[rev-vdW-DF2] (111) face of bare iridium, ordered monolayer of the carboxylic acid C9H18O2 (R-COOH → RCOO* + ½ H2, R = octyl), 4.49 molecules per nm², 2 per cell (remark: this kind of calculation missed its lab check; such changes were mostly too negative): work-function modification Δϕ due to the coating = -2.18 eV
[r²SCAN+rVV10 on rev-vdW-DF2 geometries] clean rutile SnO₂(110), ordered monolayer of the alcohol C8H18O (R-OH → RO* + H*, R = octyl, H* on a surface anion), 2.33 molecules per nm², 1 per cell (remark: this kind of calculation missed its lab check; sensitive to the slab's thickness; such changes were mostly too negative): coating-induced work function change Δφ from the vacuum level shift under flat-band conditions = -1.28 eV
[rev-vdW-DF2] clean rutile TiO₂(110), ordered monolayer of the alcohol C10H5F17O (R-OH → RO* + H*, R = 1H,1H,2H,2H-perfluorodecyl, H* on a surface anion), 2.09 molecules per nm², 2 per cell (remark: this kind of calculation missed its lab check; sensitive to the slab's thickness; such changes were mostly too negative): coating-induced work function change Δφ from the vacuum level shift under flat-band conditions = -0.74 eV
[r²SCAN+rVV10 on rev-vdW-DF2 geometries] bare tetragonal SrTiO3(001), SrO-ended, ordered monolayer of the sulfonic acid C12H26O3S (R-SO3H → RSO3* + H*, R = dodecyl, H* on a surface anion), 3.3 molecules per nm², 1 per cell (remark: this kind of calculation missed its lab check; such changes were mostly too negative): coating-induced work function change Δφ from the vacuum level shift under flat-band conditions = 1.34 eV